Simulation summary

WC predicts that Mn6AlGaC2 [P4/mmm] has a net magnetic moment μ of 0.9 Bohr magnetons per atom.